Simulation summary

At the HSE06 + Boltzmann transport with a constant relaxation time level, ZrSb [P213] (r2SCAN structure) (remark: the same calculation in r2SCAN missed its lab check on Hall coefficients for a constant mean free path; the mean Hall coefficient's sign depends on the scattering that is assumed) shows a low-field ordinary Hall constant at 295 K (positive if hole-like) of -0.361 ×10⁻¹⁰ m³/C.